## WMoC2 (Imm2)
r2SCAN+rVV10 results
volume: 10 A^3/atom

## PbO2 (Pnma), Cd substituting for Pb, 1 in 8
DFT-r2SCAN results
average DOS within approximately ±0.4 eV of the Fermi level: 0.795 states/eV per atom

## As2BaNa4 (R-3m, No. 166), (11-20) slab, d_slab = 12.5 Å
DFT-HSE06 results
calculated bandgap: 0.9 eV

## Cu5La4Y (P4/mmm, No. 123), (110) slab, d_slab = 7.5 Å
DFT-PBEsol results
remark: doubtful: the cells may differ in a second way, such as a distortion that only some of them made, so their differences needn't come from the stated change
surface energy per unit area: 1.0 J m-2

## Si2Ti (P3212, No. 153), magnesium incorporated on the titanium sublattice (Mg_Ti), substituted fraction x = 1/9
HSE03+SOC results
average DOS within approximately ±0.4 eV of the Fermi level: 0.335 states/eV per atom

## Al4PtRu (R-3m, No. 166), (11-20) slab, d_slab = 6.2 Å
BEEF-vdW results
workfunction: 4.5 eV

## Ag3Ba2S2Se2 (I4/mmm, No. 139), (100) slab, d_slab = 9.5 Å
BEEF-vdW results
remark: doubtful: it includes the strain energy of another functional's geometry
surface energy per unit area: 0.4 J m-2

## FeNb2O6 (C2/m), (001) surface, 6.0 Å film
HISS results
calculated bandgap: 4.1 eV
lab value: bulk FeNb2O6 (columbite, Pbcn): band gap 2.08 eV (Fe2+ to Nb5+ charge transfer)

## Y2IrRh3Ge4 (C222), In substituting for Ge (next to 1 Ge and 4 Rh), 1 in 12
optB88-vdW results
remark: doubtful: it includes the strain energy of another functional's geometry
substitution energy E_sub: 1.1 eV

## Y2Ni4CuP3 (P-4m2), neutral P vacancy (4-fold site), 40-atom cell
r2SCAN+rVV10 results
average DOS within approximately ±0.4 eV of the Fermi level: 0.564 states/eV per atom

## Ta3TiPt2Al6 (P3m1)
DFT-r2SCAN results
reflectance at 589 nm: 49.41 %
589 nm refractive index: 3.482
extinction coefficient at 589 nm: 2.728
193 nm refractive index: 2.102
extinction coefficient at 193 nm: 2.377

## C2N2Nb3Ti (I4/mmm, No. 139), antimony incorporated on the niobium sublattice (Sb_Nb) (next to 2 C and 4 N), substituted fraction x = 1/12
DFT-r2SCAN results
cell length a: 4.444 Å
length of lattice vector c: 8.836 Å
mean dopant–neighbour distance over the 6 closest atoms: 2.222 Å
relative change in volume per atom: 1.811 %

## Hg2SeTe (Pmn21), (010) surface, 9.0 Å film
LAK results
electron affinity χ: 4.3 eV

## chalcopyrite AgAlTe2, arsenic incorporated on the tellurium sublattice (As_Te), substituted fraction x = 1/16
SCAN+rVV10 results
net μ_spin per cell: 0.966 μ_B
largest single-site spin moment (m_max): 0.185 μ_B

## AuGeLaSr (F-43m, No. 216), (110) slab, d_slab = 10.6 Å
r2SCAN+SOC results
electron affinity χ: 2.7 eV

## C3SiTa2W2 (C2/m, No. 12), (010) slab, d_slab = 4.6 Å
DFT-HSE06 results
workfunction: 4.5 eV